Computed values

compound, system, method, remark, segregation energy from a substitutional site in bulk Mo (negative if bound) [eV]
Si at the Σ9 (114)[1-10] symmetric tilt grain boundary in bcc Mo, "substituting for Mo 1.3 Å from the boundary plane, one solute atom per 0.84 nm²", r²SCAN, this method missed its lab check, -0.55